Computed values

| Crystal | Space group | Case | Functional | Remark | Result |
|---|---|---|---|---|---|
| Mg2HfSnO6 | R3 | neutral Mg vacancy (site 2 of 2), 40-atom cell | MGGAC | - | total spin magnetic moment of the cell 2 Bohr magnetons; largest local spin magnetic moment μ_spin 0.300 Bohr magnetons |
| rock-salt SnTe | Fm-3m | Na substituting for Sn, 1 in 16 | r²SCAN | doubtful | energy of substitution -1.3 eV |
| (110)-oriented Nb5S2 surface | I4/mmm, no. 139 | 7.1 Å thin film | MACE-MPA-0 (machine-learned potential) | - | surface energy 1.4 J/m^2 |
| La2PTe | R3m, no. 160 | - | GGA-PBEsol | - | bulk modulus 68 GPa |
| (11-20)-oriented Nb2CN surface | P6_3/mmc, no. 194 | 4.7 Å thin film | r²SCAN | - | DOS within ~0.2 eV of E_F 0.508 states/eV per atom |
| Sn2Se3Te | Pm, no. 6 | - | PET-MAD-S 1.6 (machine-learned potential) | doubtful: it includes the strain energy of another functional's geometry | heat of formation -0.3 eV atom⁻¹ |
| PbCdSn2Se4 | Pmmm, no. 47 | - | DFT-LDA | doubtful: it includes the strain energy of another functional's geometry | heat of formation -0.4 eV atom⁻¹ |
| Hf4TiC2N3 | Immm, no. 71 | - | GGA-PBEsol | - | heat of formation -1.5 eV atom⁻¹ |
| digallium pentatelluride (Ga2Te5) | I4/m, no. 87 | tellurium-site platinum (PtTe) (4-fold site), 1 in every 20 substituted | HSE | - | energy of substitution -0.8 eV |
| In2GeSTe2 | P3m1 | neutral Te vacancy (next to 6 In), 24-atom cell | DFT-LDA | - | DOS within ~0.4 eV of E_F 0.330 states/eV per atom |
| Au3Ag2Zn2 | C2/m, no. 12 | - | MACE-MPA-0 (machine-learned potential) | - | V/N 17 Å3/atom |
| SnSi3 | Cm, no. 8 | neutral silicon on the tin site (SiSn), supercell size: 40 atoms | HISS | - | calculated largest E_g near the Fermi energy 1.028 eV; calculated ε(lowest unoccupied) − ε(highest occupied) 1.028 eV |
| Te2As2Se | - | neutral Te-on-Se antisite in a sheet, 60-atom cell | HSE | - | conduction band minimum below the vacuum level 4.0 eV |
| VMnRuZn | F-43m, no. 216 | ruthenium-site palladium (Pd_Ru), 1 in every 8 substituted | r²SCAN | doubtful | DOS within ~0.4 eV of E_F 0.623 states/eV per atom; spin polarisation of the electronic states near the Fermi level -32.53 %; total spin magnetic moment of the cell 16.09 Bohr magnetons; largest local spin magnetic moment μ_spin 3.473 Bohr magnetons |
| Sc6S5 | C2/m, no. 12 | neutral vacancy on the scandium sublattice (VSc) (site 2 of 2), supercell size: 33 atoms | r²SCAN | - | average nearest-neighbor outward relaxation at the defect site -0.014 Å; largest displacement of a host atom 0.043 Å |
| La3IrO7 | Cmcm | - | HSE | - | heat of formation -2.7 eV atom⁻¹ |